Calculated properties

Calculations on a bismuth adatom on silver (100) with r²SCAN+rVV10 (remark: this method missed its lab check on barriers) yield an E_a for hopping along the fast-diffusion direction of 0.662 eV and an activation barrier for atomic exchange between the adatom and the surface layer of 0.757 eV. Calculations on H interstitial in amorphous Sn-Zn-O (Sn:Zn = 2:1) (site-averaged) with HISS (remark: a learned potential made the glass; leaves out levels buried in the valence band, so may be too shallow) yield a filled Kohn-Sham defect level of H relative to the conduction band minimum (CBM) in the -1 charge state of -2.61 eV. With HISS, we obtain for O interstitial near the amorphous Al2O3/amorphous InGaZn4O7 interface (charge-dependent bonding (+1: 1 Ga + 2 Zn, -2: 3 Ga), 5.7 Å within a-InGaZn4O7 from interface 1) (remark: one site in one model; includes a wider rearrangement of the stack; the defect moves or rebonds away from this site; not converged with the cell's size; its depth differs with its charge; the same calculation in HSE06 missed its lab check) a (0/-2) charge transition level above the a-InGaZn4O7 VBM of 2.11 eV. Calculations on the band of the bend of SiH bonded to three Mo (the lower in wavenumber of 2 such; one mode per cell) at the reacting site before the step Cl* + SiH3* → SiH3Cl (earlier: SiH3Cl dissociates at its bond to Cl) on uncovered (110) face of molybdenum (in-plane cell area of 1.1 nm²) with rev-vdW-DF2 (remark: such values missed their lab check in r2SCAN+rVV10) yield a harmonic frequency of 463 cm⁻¹. Calculations on the reaction SiH3Cl* → SiH3* + Cl* on Ru/Si-terminated CsCl-type RuSi(110) precovered with 3.1 PF3 per nm² (0.97 nm² cell) with RPBE//rev-vdW-DF2 (remark: it may split as it lands; the barrier may be too high, as the path starts above the reactants' lowest state) yield an intrinsic activation energy of the surface step, from the adsorbed reactant of 0.89 eV. Calculations on a beryllium dopant on an aluminum site paired with a tellurium dopant on an arsenic site in AlAs (charge 0, atom: Al with 3 As at 2.44 Å and 1 Te at 2.67 Å, 2.7 Å from the defect) with r²SCAN ΔSCF (remark: such values missed their lab check, which had only other elements; one k-point can split like atoms by about 0.3 eV) yield a binding-energy shift of the Al 2p photoemission peak from its position in the defect-free material of 0.23 eV, an initial-state Al 2p binding-energy shift with respect to the pristine crystal of 0.24 eV and a ΔE_B(Al 2p) due to final-state effects (vs. the pristine host) of -0.01 eV. Calculations on Rh on Al's site in Al8SbAs7 (F-43m) (an ordered alloy, on the 16e site with 3 As + 1 Sb neighbours at a mean 2.49 Å) with r²SCAN with HSE06 band edges (remark: less sure for a partly filled d or f shell; a charge may not be stable) yield an E(+/2+) - E_VBM of 0.16 eV and an E_CBM - E(+/2+) of 1.49 eV. With HSE06, we obtain for a nitrogen dopant on an oxygen site paired with a nitrogen dopant on an oxygen site in MgO (lowest-energy configuration for each charge state) (remark: the supercell may bias an open shell's anisotropy; not checked against measurements) a formation energy relative to the unstrained crystal at -1.5% hydrostatic volume strain, charge +3, Fermi energy at the valence band edge of 341 meV, a formation energy relative to the unstrained crystal at +1.5% hydrostatic volume strain, charge +3, Fermi energy at the valence band edge of -336 meV, a strain-induced change in formation energy of the defect in charge state +3 with the Fermi level at the valence band maximum, most favourable orientation, (001) biaxial strain of -2% of 714 meV, a strain-induced change in formation energy of the defect in charge state +3 with the Fermi level at the valence band maximum, most favourable orientation, (001) biaxial strain of +2% of -551 meV, a formation enthalpy change of the defect in charge state +3 with uniaxial loading along [110] to -1% strain, preferred orientation, Fermi energy at the valence-band edge of 222 meV and a formation enthalpy change of the defect in charge state +3 with uniaxial loading along [110] to +1% strain, preferred orientation, Fermi energy at the valence-band edge of -57 meV.